Computed values

1. orthorhombic Pt₂YSi in Pnma, germanium at the silicon position (Ge(Si)), site fraction 1/8: MS0 density of states within about 0.4 eV of the Fermi level 0.360 states/eV per atom
2. tetragonal CrMn₂CGe in I4/mcm, (100)-oriented surface, slab thickness = 7.8 Å: HSE06 (remark: doubtful) work function 3.51 eV
3. tetragonal Ni₃Pd₃FeMn in P4mm: LAK density of states within about 0.4 eV of the Fermi level 0.482 states/eV per atom, spin polarisation near the Fermi level -44.44 %, largest spin moment on one atom 3.881 μB
4. cubic Cu₃SrO₄ in Pm3̄n, gallium at the copper position (Ga(Cu)), site fraction 1/12: r2SCAN density of states within about 0.4 eV of the Fermi level 0.379 states/eV per atom
5. La5Pt2Sn in Fmmm, neutral La vacancy (site 1 of 3), 32-atom cell: PBEsol density of states within about 0.4 eV of the Fermi level 1.041 states/eV per atom
6. LaSeO in Cmce: SevenNet-l3i5 (machine-learned potential) bulk modulus 73 GPa
7. monoclinic W₅Nb₂Ta₃ in P2/m: PBEsol (remark: without LO-TO splitting) top optical phonon 246 cm⁻¹
8. BaZn2Al in R3m, (11-20) surface, 8.7 Å film: r2SCAN+D4 (remark: doubtful) density of states within about 0.2 eV of the Fermi level 0.413 states/eV per atom
9. monoclinic AlGa₃N₂As₂ in Cm: r2SCAN lattice constant a 13.47 Å, lattice constant b 3.547 Å, lattice constant c 6.186 Å, density 5.236 g/cm³, mean distance to the nearest neighbour 2.082 Å, β of the conventional cell 117.3 °
10. TiS in P63/mmc, (11-20) surface, 11.2 Å film: mBEEF (remark: doubtful: it includes the strain energy of another functional's geometry) surface energy 1.05 J/m²
11. chalcopyrite silver indium selenide, tungsten at the indium position (W(In)), site fraction 1/8: PBEsol substitution energy 3.13 eV
12. rhombohedral Hf₂S₃ in R3̄, neutral hydrogen interstitial defect (Hᵢ), 30-atom supercell: mBEEF density of states within about 0.4 eV of the Fermi level 0.337 states/eV per atom
13. trigonal AlCo₂Si₂ in P3̄m1, thallium at the aluminum position (Tl(Al)), site fraction 1/6: r2SCAN substitution energy 3.68 eV
14. rhombohedral Al₃Ga₃InN₇ in R3m, neutral vacant nitrogen site (Va(N)) (site 2 of 7), 42-atom simulation cell, with respect to the elemental phases: PBEsol defect formation energy 3.01 eV
15. monoclinic Al₄Ag₈Y in C2/m, lead at the silver position (Pb(Ag)) (12-fold site), site fraction 1/16: PBEsol lattice constant a 10.81 Å, lattice constant b 9.132 Å, lattice constant c 5.357 Å, mean distance from the doped site to its 12 nearest neighbours 3.017 Å, change in volume per atom 2.784 %
16. Mg2Pt5As2 in P4/mmm: HSE03 density of states within about 0.4 eV of the Fermi level 0.258 states/eV per atom
17. tetragonal Cu₂RhMg₃ in P4/mmm, (110)-oriented surface, slab thickness = 11.1 Å: HISS (remark: doubtful) density of states within about 0.2 eV of the Fermi level 0.346 states/eV per atom
18. monoclinic Hf₃Se₄Te₂ in C2/m: PET-OMat-S (machine-learned potential) (remark: doubtful: it includes the strain energy of another functional's geometry) energy of formation -1.16 eV per atom
19. monoclinic Zn₂Cd₃MgS₆ in Cm: HSE06 mean distance from S to its 4 nearest neighbours 2.469 Å
20. monoclinic CoRh₂LaB in P2/m, zinc at the cobalt position (Zn(Co)), site fraction 1/6: HSE06 (remark: doubtful: the cell isn't fully relaxed) density of states within about 0.4 eV of the Fermi level 0.289 states/eV per atom, spin polarisation near the Fermi level -15.07 %, net spin moment of the cell 7.916 μB, largest spin moment on one atom 1.840 μB
21. CuCdHgAlS4 in I-4: HSE06 energy of formation -0.72 eV per atom
22. tetragonal Ga₂Se₂Te in I4₁md, chlorine at the tellurium position (Cl(Te)), site fraction 1/8: PBEsol calculated widest gap near the Fermi level 1.090 eV, calculated gap between filled and empty levels 0.000 eV
23. tetragonal AuNbTi in P4/nmm, (001)-oriented surface, slab thickness = 9.2 Å: rMS-RPBEl (remark: doubtful: it includes the strain energy of another functional's geometry) surface energy 1.50 J/m²
24. Ga₂V₂Nb, (001) film, ~10 Å slab cut parallel to {110} of the tetragonal parent structure, with Ta occupying the outermost V sites: HSE12s (remark: doubtful: the cells may be in different spin or electronic states, so their differences needn't come from the stated change) density of states within about 0.2 eV of the Fermi level 0.577 states/eV per atom